DFT results

According to PBEsol on HSE06 geometries, titanium-site molybdenum in rutile TiO2 (P42/mnm, No. 136) (charge -1, spin 3/2, about D2h symmetry, nucleus: Ti with 6 O at 1.92 to 2.00 Å, 3.56 Å from the atom with the most spin, mean of 4 alike) (remark: hardly checked against measurements for such a metal; much of the isotropic part may be the PAW potential's error; the orbital term is left out, and may be large) has an isotropic HFCC of titanium-47 of -0.45 MHz. According to r²SCAN on HSE06 geometries, Mo on Ti's site in tetragonal SrTiO3 (I4/mcm) (charge 0, spin 1, about C4h symmetry, nucleus: Ti with 6 O at 1.88 to 1.99 Å, 3.9 Å from the atom with the most spin, mean of 2 alike) (remark: hardly checked against measurements for such a metal; much of the isotropic part may be the PAW potential's error; some of the distortion may be the host's own; the orbital term is left out, and may be large; in a test radical the isotropic part was over 25% off the all-electron value) has an isotropic HFCC of titanium-47 of 1.15 MHz.